Calculated properties

amorphous Co38Fe38B24
functional: r2SCAN
remark: a learned potential made the glass
harmonic c$_V$ at 100 K: 0.228 J/(g K)
harmonic c$_V$ at 150 K: 0.329 J/(g K)
harmonic c$_V$ at 200 K: 0.392 J/(g K)
harmonic c$_V$ at 250 K: 0.432 J/(g K)
harmonic c$_V$ at 300 K: 0.458 J/(g K)
harmonic c$_V$ at 400 K: 0.489 J/(g K)

a-Se$_{0.43}$S$_{0.3}$As$_{0.27}$
functional: r2SCAN+rVV10
remark: a learned potential made the glass
harmonic c$_V$ at 500 K: 0.380 J/(g K)
harmonic c$_V$ at 600 K: 0.383 J/(g K)

amorphous silicon boron oxynitride (Si$_{0.8}$B$_{0.2}$O$_{0.76}$N$_{0.76}$)
functional: r2SCAN+rVV10
remark: a learned potential made the glass
harmonic c$_V$ at 100 K: 0.207 J/(g K)
harmonic c$_V$ at 150 K: 0.362 J/(g K)
harmonic c$_V$ at 200 K: 0.503 J/(g K)
harmonic c$_V$ at 250 K: 0.626 J/(g K)
harmonic c$_V$ at 300 K: 0.732 J/(g K)
harmonic c$_V$ at 400 K: 0.894 J/(g K)

amorphous Zn51In33Mg16 oxide
functional: r2SCAN+rVV10
remark: a learned potential made the glass
harmonic c$_V$ at 100 K: 0.208 J/(g K)
harmonic c$_V$ at 150 K: 0.302 J/(g K)
harmonic c$_V$ at 200 K: 0.373 J/(g K)
harmonic c$_V$ at 250 K: 0.424 J/(g K)
harmonic c$_V$ at 300 K: 0.459 J/(g K)
harmonic c$_V$ at 400 K: 0.503 J/(g K)

amorphous indium zinc oxide (Zn/(In+Zn) = 0.27)
functional: r2SCAN+rVV10
remark: a learned potential made the glass
harmonic c$_V$ at 500 K: 0.439 J/(g K)
harmonic c$_V$ at 600 K: 0.450 J/(g K)

a-Nb$_{0.93}$La$_{0.07}$O$_x$
functional: r2SCAN+rVV10
remark: a learned potential made the glass
harmonic c$_V$ at 500 K: 0.560 J/(g K)
harmonic c$_V$ at 600 K: 0.580 J/(g K)

a-Zr$_{0.77}$Nb$_{0.23}$O$_x$
functional: r2SCAN+rVV10
remark: a learned potential made the glass
harmonic c$_V$ at 500 K: 0.552 J/(g K)
harmonic c$_V$ at 600 K: 0.571 J/(g K)

amorphous Hf51Si38Al11 oxide
functional: r2SCAN+rVV10
remark: a learned potential made the glass
harmonic c$_V$ at 500 K: 0.455 J/(g K)
harmonic c$_V$ at 600 K: 0.477 J/(g K)

amorphous Si61B39 oxynitride with 32% N
functional: r2SCAN+rVV10
remark: a learned potential made the glass
harmonic c$_V$ at 500 K: 1.05 J/(g K)
harmonic c$_V$ at 600 K: 1.13 J/(g K)

a-Al$_{0.6}$Hf$_{0.4}$O$_{1.7}$
functional: r2SCAN+rVV10
remark: a learned potential made the glass
harmonic c$_V$ at 100 K: 0.139 J/(g K)
harmonic c$_V$ at 150 K: 0.226 J/(g K)
harmonic c$_V$ at 200 K: 0.301 J/(g K)
harmonic c$_V$ at 250 K: 0.360 J/(g K)
harmonic c$_V$ at 300 K: 0.406 J/(g K)
harmonic c$_V$ at 400 K: 0.467 J/(g K)

a-S$_{0.57}$Sb$_{0.43}$
functional: r2SCAN+rVV10
remark: a learned potential made the glass
harmonic c$_V$ at 500 K: 0.344 J/(g K)
harmonic c$_V$ at 600 K: 0.347 J/(g K)

a-Al$_{0.8}$Mg$_{0.14}$Ta$_{0.06}$O$_x$
functional: r2SCAN+rVV10
remark: a learned potential made the glass
harmonic c$_V$ at 500 K: 0.878 J/(g K)
harmonic c$_V$ at 600 K: 0.923 J/(g K)